First-principles data

DFT-r2SCAN gives Se substituting for P (SeP) in zinc-blende indium phosphide (defect charge of +1) (remark: such values missed their lab check, which had only other elements; one k-point can split like atoms by about 0.3 eV) an In 3d core-electron binding energy shift ΔCEBE referenced to defect-free bulk (initial-state model, mean of 4 atoms at a distance of 2.7 Å from the defect centre) of 0.58 eV and a P 2p core-electron binding energy shift ΔCEBE referenced to defect-free bulk (initial-state model, mean of 11 atoms at a distance of 4.2 Å from the defect centre) of 0.28 eV.